Computed values

BaScZn4 (Pmmm) was studied in DFT (PBEsol), where its bulk modulus equals 47 GPa.